{"formula": "amorphous InGaZnO4 (a-InGaZnO4)", "case": "O atom (bonded to 1 In, 1 Ga and 1 Zn; 3.44 Å from the defect) at an O vacancy (charge 0; the missing O was bonded to 1 Ga and 2 Zn; nearest metals Zn at 1.8 Å, Zn at 2.4 Å, Ga at 3.5 Å, Zn at 3.6 Å and Zn at 3.6 Å)", "xc": "r2SCAN", "remark": "such values missed their lab check; a learned potential made the glass; it may ionize in a larger cell; includes a lasting rearrangement of the glass", "¹⁷O quadrupole coupling constant (C_Q) [MHz]": 5.26, "quadrupolar asymmetry parameter ηQ": 0.61}